Calculated properties

Crystal  Space group  System  Method  Remark  Electron affinity [eV]
C14H14CoN2O8  P-1  (001) surface, ending in half a plane of O over H, from the bulk band edges  HSE  -  5.12
chalcopyrite zinc tin nitride  -  (001)-oriented surface, top layer Zn (out of ZnSn), then 2 N, from the bulk band edges  r²SCAN  -  4.73
monoclinic CaAl4O7 (monocalcium dialuminate)  C2/c  (100)-oriented surface, top layer a half layer of CaO, then AlO2, from the bulk band edges  HSE  -  1.15
monoclinic I2Te2Th  C2/m  (001)-oriented surface, top layer Te, then 2 I, from the bulk band edges  HSE  -  4.38
CaCuO2  P4/mmm  (001) surface, ending in half a plane of Ca over CuO2, from the bulk band edges  r²SCAN  The ionisation energy lies outside the usual range, so it may be wrong  1.07
orthorhombic BrClSn  Pnma  (100)-oriented surface, top layer Cl, then Sn, from the bulk band edges  HSE  -  3.07
tetragonal AlCuMg2Se4  I-42m  (110)-oriented surface, top layer CuAlSe2, then Mg2Se2, from the bulk band edges  r²SCAN  -  3.71
triclinic C14H12CdN8S2  P-1  (001)-oriented surface, top layer H, then N, from the bulk band edges  r²SCAN+rVV10  -  3.78